{"formula": "Ga–O cleavage reaction Ga(OH)2(H2O)–OSi(OH)3 + HF + H3O⁺ in water (gallium silicate cluster model)", "case": "3 further explicit waters, etchant at 1 mol/L, its parts already together, a path on which the metal first binds the new group", "xc": "ωB97M-V/C-PCM//B3LYP-D4", "remark": "this method missed its lab check; includes the metal's uptake of water; the metal may hold too few waters; forms with a further bridge, which can be much lower, were left out", "relative free energy of the product complex (PC) at 25 °C, with the sum of the isolated reactants set to zero [kJ mol⁻¹]": -51.8}
{"formula": "4H-SiC", "sg": "P63mc, hexagonal", "case": "Ti_{Si}–Sc_{Si}, 4H polytype, charge 0, spin 1/2, on the quasi-cubic site of Si and the quasi-cubic site of Si, about C1 symmetry, nucleus: C with 4 Si at 1.87 to 1.90 Å, 2.8 Å from the atom with the most spin, the higher in isotropic coupling's size of 2 such", "xc": "r²SCAN on HSE06 geometries", "remark": "in a test radical the isotropic part was over 25% off the all-electron value", "¹³C isotropic hyperfine parameter a_iso [MHz]": 18.9, "b(¹³C) (where A∥ = a + 2b) [MHz]": 8.29}
{"formula": "amorphous indium gallium zinc oxide with an atomic ratio of In:Ga:Zn = 4:1:1", "case": "O atom (neighbours Ga at 1.93 Å (which has 4 O), Ga at 2.08 Å (4 O), In at 2.13 Å (6 O), In at 2.21 Å (6 O); 2.58 Å from the defect) at interstitial H (charge -1; as H on metal; nearest metals Ga at 1.6 Å, In at 2.8 Å, In at 3.1 Å, In at 3.3 Å and Ga at 3.3 Å)", "xc": "HSE06 on r²SCAN geometries", "remark": "such values missed their lab check; a learned potential made the glass; usually not the lowest form at this charge", "C_Q(¹⁷O) [MHz]": 1.91, "η (EFG)": 0.13}
{"formula": "amorphous indium gallium zinc oxide with an atomic ratio of In:Ga:Zn = 1:4:1", "case": "Zn atom (bonded to 4 O; 2.63 Å from the defect) at interstitial H (charge +1; as a hydroxyl; nearest metals Zn at 2.5 Å, Ga at 2.5 Å, Ga at 2.6 Å, Zn at 2.6 Å and Ga at 2.7 Å)", "xc": "LAK on r²SCAN geometries", "remark": "such values missed their lab check; a learned potential made the glass", "⁶⁷Zn C_Q [MHz]": -22.9}